- YFeAl4 (Pmma): DFT-r2SCAN V/N 16.9 Å^3/atom
- WCo₂Ni (I4/mmm, No. 139): r2SCAN+rVV10 V/N 11.3 Å^3/atom